First-principles data

At the r2SCAN+rVV10 level, GaC3NH12(11-20) surface (space group R3m, #160) shows a surface energy of 0.1 J/m².
At the r²SCAN level, MnNi6As (space group Fm-3m) shows a largest atomic moment of 3.56 μB, a magnetisation of 0.89 T, a size of the spin polarisation at Fermi level of 25 % and a lead of parallel spins over the best other order of 33 meV per magnetic atom.